Simulation summary

- cubic lead sulfide (100) covered by tetragonal strontium hydride bromide (001): r²SCAN+rVV10 work of separation 0.337 J/m², shortest distance across 3.21 Å, interface dipole 0.0474 eV
- P4/nmm PrOCl(001) on R3m BaTiO3(11-20): r²SCAN+rVV10 with HSE06 band edges (remark: 4f levels left out) valence offset (film less substrate) -0.0764 eV, conduction offset (film less substrate) 2.15 eV
- tetragonal copper gallium diselenide (101) with a rhombohedral NaHoS₂ (0001) overlayer: r²SCAN+rVV10 with HSE06 band edges (remark: 4f levels left out) valence offset (film less substrate) -0.0378 eV, conduction offset (film less substrate) 1.71 eV
- Hf2Si on SiGe(110): r²SCAN interface energy 1.09 J/m²
- P4/nmm PrOCl(001) on Fm-3m CaSe(100): r²SCAN+rVV10 work of separation 0.807 J/m², shortest distance across 2.69 Å, interface dipole 0.822 eV
- Tc on amorphous HfSiO4: r²SCAN (remark: a learned potential made the glass) work function of the parted electrode 4.17 eV, unrelaxed work of separation 1.62 J/m²
- zirconium triselenide/WTeS heterobilayer: r²SCAN+rVV10 with HSE06 band edges electron barrier from the lower sheet into the upper -0.170 eV
- cubic magnesium oxide (100) covered by cubic gallium nitride (100): r²SCAN+rVV10 work of separation 1.13 J/m², shortest distance across 1.94 Å, interface dipole 1.13 eV
- Fm-3m Rh(111) on P63/mmc AuSn(10-11), fit 2: r²SCAN+rVV10 work of separation 3.09 J/m², shortest distance across 2.55 Å, contact potential 0.920 eV
- ordered Mg₀.₂₅Zn₀.₇₅Te in I4̄2m: r²SCAN+rVV10 work of adhesion to Mg(0001) by r2SCAN+rVV10 0.63 J/m², energy of the interface with Mg(0001) by r2SCAN+rVV10 0.51 J/m², wetting ratio with Mg(0001) by r2SCAN+rVV10 0.447
- AlAs/Zn0.6875Cd0.3125S on GaAs(110): HSE06+SOC (remark: this method failed a lab check: barrier for electrons) electron barrier from the first layer into the second -0.475 eV
- trigonal SrMg₂As₂ (0001) covered by cubic xenon (111): r²SCAN+rVV10 work of separation 0.171 J/m², shortest distance across 3.43 Å, interface dipole -0.854 eV